Simulation summary

Formula	System	Functional	Remark	Isotropic ¹¹⁹Sn hyperfine coupling constant A_iso [MHz]	¹¹⁹Sn dipolar hyperfine coupling T (A∥ = a_iso + 2T) [MHz]
cassiterite (SnO2)	indium–aluminum complex (InSn–AlSn), charge -1, spin 1/2, about Cs symmetry, nucleus: Sn with 6 O at 2.01 to 2.18 Å, 2.18 Å from the atom with the most spin	DD-PBE0 on HSE06 geometries	the isotropic part lacks core polarization	130	6.90